HSE06 hybrid DFT predicts that Ca3NF3 (Pm-3m) has a calculated smallest direct band-gap energy E_g,dir of 3.40 eV.

HSE06 hybrid DFT gives Ca2(O2)F2 (C2/m) a calculated smallest direct band-gap energy E_g,dir of 6.29 eV.

HSE06 hybrid DFT predicts that ZnScGaO4 (P4_322, tetragonal) has a calculated smallest direct band-gap energy E_g,dir of 5.12 eV and a calculated SOC-corrected band gap of 5.09 eV.

HSE06 hybrid DFT predicts that Ag2HgSiTe4 (I-4, tetragonal) has a calculated smallest direct band-gap energy E_g,dir of 1.17 eV and a calculated SOC-corrected band gap of 0.90 eV.